DFT results

According to scalar-relativistic MP2, an isolated system of one neutral krypton atom and one neutral palladium atom (lowest state found, E(AB) − E(A) − E(B)) (remark: not checked against measurements) has an interaction energy at a separation of 1 Å of 187.4 eV, an interaction energy at a separation of 1.1 Å of 116.4 eV, an interaction energy at a separation of 1.2 Å of 73.51 eV, an interaction energy at a separation of 1.3 Å of 46.87 eV, an interaction energy at a separation of 1.4 Å of 29.92 eV and an interaction energy at a separation of 1.5 Å of 18.93 eV.